First-principles data

| Crystal | Case | Theory | Remark | Result |
|---|---|---|---|---|
| interstitial hydrogen near the Si3N4/Si(001) heterointerface | 7.2 Å into the Si from interface 1, bonded to 2 Si at charge +1, bonded to 1 Si at charge -1 | DFT-HSE06 | one site in one model; this method missed its lab check | a_iso (29Si, atom with the most spin, q = 0) -112.4 MHz |
| Si-on-C substitutional center near the interface of SiO2 with the polar basal planes of 4H-SiC | 5.8 Å into 4H-SiC from interface 2 (C face, (000-1), 4H-SiC/SiO2), site bonded to 4 Si | DFT-HSE06 | one site in one model; this method missed its lab check | a_iso (29Si, atom with the most spin, q = +1) -2.8 MHz |
| silicon vacancy close to the Si(001)/Si4O5N2 interface | 5.0 Å from interface 2 into the Si, bonded to 4 Si atoms | DFT-HSE06 | one site in one model; this method missed its lab check | a_iso (29Si, atom with the most spin, q = +1) -254.0 MHz |
| Si vacancy with added H near the interface of HfO2/SiO2 on Si0.75Ge0.25(001) strained to Si | 3.1 Å into the Si0.75Ge0.25 from interface 1, its upper (001) face against SiO2 | DFT-HSE06 | one site in one model; this method missed its lab check | a_iso (29Si, atom with the most spin, q = -2) -585.7 MHz |
| Si dangling bond back-bonded to two N and one O near the Si2N2O/Si(001) interface | 3.5 Å into the a-Si2N2O from interface 1 | DFT-HSE06 | one site in one model; this method missed its lab check | a_iso (29Si, atom with the most spin, q = 0) -1067.2 MHz |
| O vacancy in the near-interface region of SiO2 on strained Si0.75Ge0.25(001) (matched to Si) | z = 0.7 Å into a-SiO2 (z = 0 at interface 2), bonding neighbors: 2 Si | DFT-HSE06 | one site in one model; this method missed its lab check | a_iso (29Si, atom with the most spin, q = +1) -409.3 MHz |